According to TASK, C interstitial defect near the interface between SiO$_{2}$ and the underlying Si$_{3}$N$_{4}$ (1.3 Å into the amorphous SiO2 from interface 2, bonded to 1 N + 1 O + 1 Si at charge +2, bonded to 1 O + 2 Si at charge -2) (remark: one site in one model; the defect moves or rebonds away from this site; the same calculation in HSE06 missed its lab check) has a defect level (0/-1) above E$_{V}$ of a-Si$_{3}$N$_{4}$ of 2.03 eV.